formula, system, method, Wiberg bond index between molybdenum and the oxo oxygen, bond order between molybdenum and coordinated OH⁻ from Wiberg analysis, lowest Mo–H2O bond order (Wiberg), max. WBI(Mo–OH2)
[MoO(OH)(H₂O)₄]2+ cation in aqueous media, "distorted octahedral, doublet", ωB97M-V/SMD//B3LYP-D4 with no outer waters, 2.04, 0.90, 0.23, 0.40